Q: What does r2SCAN give for Gd$_{2}$H$_{4}$Se (R-3m)?
A: The Se 4p orbital occupancy per atom is 4.6 and the VBM-referenced center of mass of the occupied Se 4p partial DOS is -2.74 eV.

Task: estimate the r2SCAN+rVV10 result for Rb$_{2}$Ce$_{2}$PaSe$_{6}$ (C2/m).
Answer: Pa 5f orbital occupancy per atom 1.8, VBM-referenced center of mass of the occupied Pa 5f partial DOS -1.02 eV, Se 4p orbital occupancy per atom 4.7 and VBM-referenced center of mass of the occupied Se 4p partial DOS -2.89 eV